r2SCAN+rVV10 gives MeCHO adsorbed on Mo(110), with half a layer of O in threefold hollows (2×1) (coverage 0.89 per nm², intact) a minimum C-Mo distance between adsorbate C and surface Mo of 2.36 Å, a minimum O-Mo distance between adsorbate O and surface Mo of 2.06 Å, a largest change in C–O bond distance upon adsorption of 0.195 Å, a largest change in C–H bond distance upon adsorption of -0.010 Å and a largest change in carbon-carbon bond length on adsorption of 0.010 Å.